An N atom (in C3H8N; bonded to 2 C, and to Al of the surface) of reacted Hf(NEtMe)4 (split into C9H24HfN3 (on Al and N) and C3H8N (on Al)) on clean AlN(10-10) surface (adsorption density 0.59 nm⁻²) was studied in r²SCAN+rVV10 (remark: other products may be lower), where its N-C bond length (min) equals 1.45 Å, its longest N–C bond length equals 1.49 Å, its N–Al(surf) bond length equals 1.89 Å and its height z (z = 0 at the top heavy atom of the adsorbate-free surface) equals 2.0 Å.

Within r²SCAN+rVV10, an N atom (in C4H12N2Si; bonded to 2 C and Si, and to Ir of the surface) of reacted SiH2(NMe2)2 (split into C4H12N2Si (on Ir) and 2 × H (on Ir)) on bare Ir(111) (coverage 0.98 per nm²) (remark: other products may be lower) is found to have a N-C bond length (min) of 1.47 Å, a longest N–C bond length of 1.48 Å, a bonded N–Si distance of 1.82 Å, a N–Ir(surf) bond length of 2.21 Å and a height z (z = 0 at the top heavy atom of the adsorbate-free surface) of 2.3 Å.

Within r²SCAN+rVV10, an N atom (in C6H16NSi; bonded to 2 C and Si) of reacted SiH3(NiPr2) (split into C6H16NSi (on Cu) and H (on Cu)) on clean Cu(100) (adsorption density 0.99 nm⁻²) (remark: other products may be lower) is found to have a N-C bond length (min) of 1.47 Å, a longest N–C bond length of 1.48 Å, a bonded N–Si distance of 1.71 Å and a height z (z = 0 at the top heavy atom of the adsorbate-free surface) of 3.2 Å.